the second transition state in the aqueous cleavage of the Si-N bond of Si(NH2)2F-NHSiH3 (a cluster model of silicon nitride) by acid hydrolysis with H3O⁺ (4 further explicit waters, etchant at 1 mol/L, associative path; at this point: H transfer) was studied in B3LYP-D4/C-PCM, where its interatomic distance r(Si-N) for the bond to the departing group equals 1.723 angstrom and its imaginary frequency magnitude equals 521 cm^-1.